Calculated properties

Compound & Case & Theory & Vacuum work function [eV] \\
\hline
inverse perovskite Sr₃SnO (100) surface & outermost layer half a layer of Sr₂O, subsurface SrSn & r2SCAN+rVV10 & 1.93 \\